Computed values

According to PBEsol, AgAu3Sn(0 0 1) (C2/c) (9.7-Å-thick slab) (remark: doubtful: the cells may differ in a second way, such as a distortion that only some of them made, so their differences needn't come from the stated change) has a surface energy of 0.7 J/m2. According to SevenNet-0 (machine-learned potential), the (010) surface of Ca2Mg3Au2Ga (Cm) (8.7 Å film) has a surface energy of 0.6 J/m2. At the vdW-DF2 level, the (010) surface of CuVO3 (Cm) (6.3 Å film) (remark: doubtful: it includes the strain energy of another functional's geometry) shows a surface energy of 0.8 J/m2. According to HSE06, LiScPdGe(1 1 0) (F-43m) (4.4-Å-thick slab) (remark: doubtful: it includes the strain energy of another functional's geometry) has a surface energy of 1.2 J/m2. According to HSE06, the (311) surface of CuSn2 (Fm-3m) (9.6 Å film) (remark: doubtful: it includes the strain energy of another functional's geometry) has a surface energy of 0.5 J/m2. According to MS1, InGaTe3(1 0 0) (C2) (6.4-Å-thick slab) (remark: doubtful: it includes the strain energy of another functional's geometry) has a surface energy of 0.2 J/m2. At the PBEsol level, La2ZnIn(1 1 0) (P4/mmm) (10.6-Å-thick slab) (remark: doubtful: the cells may differ in a second way, such as a distortion that only some of them made, so their differences needn't come from the stated change) shows a surface energy of 0.8 J/m2. At the HSE06 level, ZrTiSn(10-10) (P-62m) (6.4-Å-thick slab) (remark: doubtful: it includes the strain energy of another functional's geometry) shows a surface energy of 2.1 J/m2. According to PBEsol, FePt3Cu2(0 1 0) (Cmmm) (11.7-Å-thick slab) has a surface energy of 2.3 J/m2. According to HSE06, Zn2In3(1 0 0) (P4/mbm) (10.8-Å-thick slab) (remark: doubtful: it includes the strain energy of another functional's geometry) has a surface energy of 0.5 J/m2. According to LDA, the (001) surface of NaH (Fm-3m) (7.2 Å film) has a surface energy of 0.3 J/m2. According to PBEsol, the (1 0 0) surface of Pb2FeTaO6 (lead ferrotantalate) (I4/m) (5.6-Å-thick slab) (remark: not the ground state) has a surface energy of 0.5 J/m2. At the PBEsol level, La3FeC3(0 1 0) (Cmcm) (10.6-Å-thick slab) shows a surface energy of 1.0 J/m2. According to BEEF-vdW, the (010) surface of Ga5PAs2Sb2 (Cm) (8.2 Å film) (remark: doubtful: it includes the strain energy of another functional's geometry) has a surface energy of 0.5 J/m2. According to r2SCAN, PbGe2F6(0 1 0) (C2/m) (6.9-Å-thick slab) (remark: doubtful: the cells may differ in a second way, such as a distortion that only some of them made, so their differences needn't come from the stated change) has a surface energy of 0.0 J/m2. According to HSE03, Ti2PtAgAl2(11-20) (P-6m2) (6.6-Å-thick slab) (remark: doubtful: it includes the strain energy of another functional's geometry) has a surface energy of 1.8 J/m2. According to HSE12s, Ti3CN2(1 0 0) (P4/nmm) (4.5-Å-thick slab) (remark: doubtful: it includes the strain energy of another functional's geometry) has a surface energy of 3.6 J/m2. According to HSE12, CaNi2Cu4(1 0 0) (I4/mmm) (9.3-Å-thick slab) (remark: doubtful: it includes the strain energy of another functional's geometry) has a surface energy of 1.2 J/m2. At the HSE03 level, La4In2O(1 0 0) (I4/mmm) (9.8-Å-thick slab) (remark: doubtful: it includes the strain energy of another functional's geometry) shows a surface energy of 0.8 J/m2. According to PBEsol, Zr5C4(10-11) (R-3m) (11.5-Å-thick slab) has a surface energy of 3.3 J/m2. At the PBEsol level, the (10-10) surface of SrZnO2 (P3121) (6.5 Å film) shows a surface energy of 1.0 J/m2. According to HSE06, In2HfO5(0 0 1) (Cmcm) (5.4-Å-thick slab) has a surface energy of 1.2 J/m2. According to r2SCAN, TiNiCu2(0 1 0) (P2_1/m) (5.6-Å-thick slab) has a surface energy of 2.0 J/m2. At the HSE06 level, rutile-type calcium dichloride(1 0 1) (13.9-Å-thick slab) (remark: doubtful: the cells may differ in a second way, such as a distortion that only some of them made, so their differences needn't come from the stated change) shows a surface energy of 0.3 J/m2. At the SOGGA level, the (11-20) surface of RhCu2Al3 (P-3m1) (6.3 Å film) (remark: doubtful: it includes the strain energy of another functional's geometry) shows a surface energy of 1.6 J/m2. At the PET-OMat-S (machine-learned potential) level, MgHf4N5(0 0 1) (I4/m) (8.9-Å-thick slab) shows a surface energy of 1.2 J/m2. At the PBEsol level, ordered In0.8Al0.2P0.8Sb0.2(11-20) (Cm) (4.2-Å-thick slab) shows a surface energy of 0.5 J/m2. At the r²SCAN+SOC level, TiMo8(1 0 0) (I4/mmm) (9.4-Å-thick slab) shows a surface energy of 3.6 J/m2. According to HSE12, ScPdIn2(1 1 0) (C2/m) (6.7-Å-thick slab) (remark: doubtful: it includes the strain energy of another functional's geometry) has a surface energy of 1.1 J/m2. At the PBEsol level, the (11-20) surface of VNiGa (P63/mmc) (8.2 Å film) shows a surface energy of 2.0 J/m2. According to r2SCAN, YCo2Si2(1 0 0) (I4/mmm) (3.8-Å-thick slab) has a surface energy of 2.3 J/m2. At the r2SCAN level, Sc2SbTe(11-20) (R3m) (8.1-Å-thick slab) shows a surface energy of 0.8 J/m2.